Simulation summary

interstitial F at the Σ9 (221)[1-10] symmetric tilt grain boundary in fluorite CoSi2 (0.79 solute atoms per nm²) was studied in r2SCAN (remark: not checked against measurements), where its E_seg at the most stable site vs. the same site type in bulk CoSi2 (negative if bound) equals -1.56 eV.